Computed values

O/Pt(111) system after a total O2 exposure of 1 L at T = 450 K
functional: r²SCAN (VASP)
incremental adsorption energy per atom for the last O atoms: -1.20 eV
average E_ads of O: -1.20 eV

O2 on Mo(110), with oxygen at 3/8 ML, beside the pair
functional: r²SCAN (our DFT code, free layers: 2, k points: 12, layers: 4)
E_a for O2 dissociation: 0.00 eV
energy of dissociative adsorption of O2: -7.58 eV
initial work function before O2 adsorbs: 4.91 eV

Ga for Si in plane 2 (site 2, with 1 Ti and 4 Si as neighbours) at a contact of amorphous Ti0.50Si0.50 on Si, sample 7
functional: r²SCAN (our DFT code, on VASP's structure)
energy change on segregation from the bulk: -0.81 eV
change in electron barrier height (ΔΦ_B,n): 0.111 eV

pathway for B(OH) insertion into the H3C-SiH3 bond
functional: CCSD(T) (Psi4, basis: cc-pV(T+d)Z)
E_T − E_S of the attacking species: 294.69 kJ mol⁻¹

a-SiO2 model A at +0.2% applied strain with C migrating along O-Si(IV)-O around site 100 (Si-O-Si = 144° and 140°)
functional: HSE06
ΔE of the hop: -0.130 eV
E_m: 2.47 eV

B for Si in plane 2 (site 2, with 4 Si as neighbours) at a contact of amorphous Hf0.50Si0.50 on Si, sample 1
functional: HSE06+SOC
energy change on segregation from the bulk: -0.88 eV
change in electron barrier height (ΔΦ_B,n): 0.421 eV

oxygen adlayer on a Ru(0001) slab at -2% strain with the second metal layer replaced by Pd
functional: the mean of r²SCAN and BEEF-vdW
E_ads(O) at 1/4 ML: -2.93 eV
E(swapped) − E(unswapped) for the top two layers under oxygen: 0.20 eV/atom

Si²⁺–O–Si³⁺ pathway for sulfur migration across bridge 30 (Si–O–Si = 148°) at the model C Si(110)–SiO2 interface
functional: HSE06
form. energy w.r.t. the atom in c-Si: 1.59 eV
ΔE of the hop: 0.02 eV
E_m: 0.37 eV

S-decorated (10-14) grain boundary of Ru (interstitial site no. 1)
functional: r²SCAN (VASP, on a learned potential's structure, cutoff ev: 450, mesh ang: 32, semicore: True)
grain boundary segregation energy per defect: -2.67 eV

Σ13(134) iridium grain boundary with F substituted at the spacious site, N substituted at the compressed site and one C atom in interstitial void 3
functional: r²SCAN (our DFT code, on a learned potential's structure, grain ang: 13, mesh ang: 32, relaxed ang: 9)
grain boundary segregation energy per defect: -1.40 eV
boundary energy γ: 0.11 J/m2

adsorbed oxygen on a single-layer Pd skin on Au(111)
functional: the mean of r²SCAN and BEEF-vdW
E_ads(O) at 1/4 ML: -1.31 eV
O adsorption energy (θ = 1/4 → 1/2 ML): -0.96 eV
energy of adsorption of additional oxygen from 1/2 up to 1 monolayer coverage: 0.28 eV
work function change at 1/4 ML: 0.52 eV
surface-normal vibrational wavenumber of O at 1/4 ML: 381 cm^-1
E(swapped) − E(unswapped) for the top two layers under oxygen: 0.32 eV/atom

O/Os(1 ML)/Ag(111) (ε = -3%)
functional: the mean of r²SCAN and BEEF-vdW
E_ads(O) at 1/4 ML: -3.49 eV
O adsorption energy (θ = 1/4 → 1/2 ML): -3.18 eV
energy of adsorption of additional oxygen from 1/2 up to 1 monolayer coverage: -2.04 eV
work function change at 1/4 ML: -0.27 eV
surface-normal vibrational wavenumber of O at 1/4 ML: 373 cm^-1
E(swapped) − E(unswapped) for the top two layers under oxygen: 1.2 eV/atom